Calculated properties

compound & case & theory & remark & result \\
\hline
O vacancy near the interface of HfO2/SiO2 on the (110) surface of Si & 0.5 Å into the amorphous SiO2 from interface 1, the upper (110) face of Si against SiO2, total charge 0, reaction: Si-Si + HF → Si-F + H-Si & RPBE & one path at one site in one model; not checked against measurements & activation energy of the forward reaction 0.19 eV; reverse activation energy 2.31 eV; ΔE = E_final − E_initial -2.12 eV \\
Si dangling bond back-bonded to three O atoms near the SiO2/Si(001) interface & 3.1 Å into the amorphous SiO2 from interface 1, total charge 0, reaction: Si-H + H2O → Si-OH + H2 & r2SCAN meta-GGA & one path at one site in one model; not checked against measurements & activation energy of the forward reaction 1.69 eV; reverse activation energy 2.42 eV; ΔE = E_final − E_initial -0.73 eV \\
near-interface Ge dangling bond with three Ge back-bonds at GeO2/Ge(001) & 1.5 Å into the Ge from interface 2, total charge -1, reaction: Ge-H + H in a bond of the channel → bare Ge + H2 & HISS & one path at one site in one model; the bonds that change differ from those named; may include a change elsewhere in the stack; not checked against measurements & activation energy of the forward reaction 1.68 eV \\
trivalent carbon defect bonded to three silicon atoms near the interface of SiO2 on the polar faces of 4H-SiC & 0.8 Å into the 4H-SiC from interface 2, the C face, (000-1), of 4H-SiC against SiO2, total charge 0, reaction: C• + NH3 → C-NH2 + H & r2SCAN+rVV10 & one path at one site in one model; not checked against measurements & activation energy of the forward reaction 1.84 eV; reverse activation energy 0.71 eV; ΔE = E_final − E_initial 1.13 eV \\
an O vacancy near the interface of SiO2 on relaxed Si0.25Ge0.75(001) & 0.1 Å into the Si0.25Ge0.75 from interface 1, total charge 0, reaction: Si-Si + H2 → Si-H + H-Si & r2SCAN meta-GGA & one path at one site in one model; may include a change elsewhere in the stack; the reactants have a lower arrangement; not checked against measurements & activation energy of the forward reaction 2.17 eV; ΔE = E_final − E_initial 0.17 eV \\
an O vacancy near the interface of HfO2/SiO2 on Si0.75Ge0.25(001) strained to Si & 2.6 Å into the amorphous SiO2 from interface 1, the upper (001) face of Si0.75Ge0.25 against SiO2, total charge 0, reaction: among the atoms of Si-Si + HF, a step that breaks F-H and forms Hf-O, O-Hf, Si-H and Si-F & HSE06 hybrid DFT & one path at one site in one model; a more direct path may be much lower; the reactants have a lower arrangement; not checked against measurements & activation energy of the forward reaction 0.78 eV \\
Si0.75Ge0.25(001)/SiO2 interface with Si0.75Ge0.25 pseudomorphically strained to Si & Si dangling bond (backed by two Si and one Ge, a model of the Pb1 centre) near the interface, 1.0 Å into the Si0.75Ge0.25 from interface 1, total charge 0, reaction: Si• + H2S → Si-SH + H & HISS & one path at one site in one model; the bonds that change differ from those named; an end point may not be fully relaxed; not checked against measurements & activation energy of the forward reaction 1.67 eV; reverse activation energy 0.19 eV; ΔE = E_final − E_initial 1.48 eV \\
regular Al–O bond near the a-Al2O3/SnO(001) interface & 1.5 Å into the amorphous Al2O3 from interface 1, total charge 0, reaction: Al-O + H2 → Al-H + H-O & HSE06+D3(BJ) & one path at one site in one model; not checked against measurements & activation energy of the forward reaction 0.39 eV; reverse activation energy 0.63 eV; ΔE = E_final − E_initial -0.24 eV \\
vacant O site near the boundary between non-crystalline Hf0.5Zr0.5O2 and non-crystalline SiO2 & 1.9 Å into the amorphous SiO2 from interface 1, total charge 0, reaction: Si-Si + H2 → Si-H + H-Si & HISS & one path at one site in one model; may include a change elsewhere in the stack; not checked against measurements & activation energy of the forward reaction 2.94 eV; reverse activation energy 2.44 eV; ΔE = E_final − E_initial 0.50 eV \\
regular O atom near the interface of Al2O3 on cation-terminated In0.5Ga0.5As(001) & 0.8 Å into the amorphous Al2O3 from interface 2, the lower cation-terminated (001) face of In0.5Ga0.5As against Al2O3, total charge +1, reaction: H in a bond of the channel → H on the interface's O & r2SCAN meta-GGA & one path at one site in one model; the bonds that change differ from those named; not checked against measurements & activation energy of the forward reaction 0.91 eV \\
regular Si-O bond near the interface of Si4O5N2 on Si(001) & 1.4 Å into the amorphous Si4O5N2 from interface 1, total charge 0, reaction: among the atoms of Si-O + H2O, a step that breaks O-H and forms Si-O and O-H & r2SCAN+rVV10 & one path at one site in one model; a more direct path may be much lower; not checked against measurements & activation energy of the forward reaction 1.93 eV; reverse activation energy 1.03 eV \\
In dangling-bond defect (2 As + 2 O backbonds) at the Al2O3/InAs(001) interface with In termination & 1.0 Å into the InAs from interface 1, the upper cation-terminated (001) face of InAs against Al2O3, total charge +1, reaction: In-H + H in a bond of the channel → bare In + H2 & r2SCAN meta-GGA & one path at one site in one model; the bonds that change differ from those named; may include a change elsewhere in the stack; not checked against measurements & activation energy of the forward reaction 0.58 eV; reverse activation energy 1.60 eV; ΔE = E_final − E_initial -1.01 eV \\
a Ga dangling bond (backed by two As and one O) near the interface of Al2O3 on Ga-terminated GaAs(001) & 0.8 Å into the GaAs from interface 1, the upper cation-terminated (001) face of GaAs against Al2O3, total charge 0, reaction: among the atoms of Ga-H + HF, a step that breaks Ga-H, Al-O, Al-O, O-Al and F-H and forms Ga-O, O-Al, O-Al, Al-F, Al-F, Al-O, Al-O and H-H & r2SCAN meta-GGA & one path at one site in one model; a more direct path may be much lower; the start is hardly a minimum; not checked against measurements & activation energy of the forward reaction 0.01 eV \\
•Ga≡N3 defect near the interface of SiO2 on polar-face GaN & 0.7 Å into the GaN from interface 1, the Ga face, (0001), of GaN against SiO2, total charge 0, reaction: Ga• + NH3 → Ga-NH2 + H & HISS & one path at one site in one model; the dangling bond's spin starts on another atom; the released atom ends up bonded, not free; only one step of a longer route, starting from an intermediate; not checked against measurements & activation energy of the forward reaction 1.52 eV; reverse activation energy 0.36 eV; ΔE = E_final − E_initial 1.16 eV \\